Computed values

TaNbCN in Amm2, started as Amm2 by PBEsol → calculated band gap 0.00 eV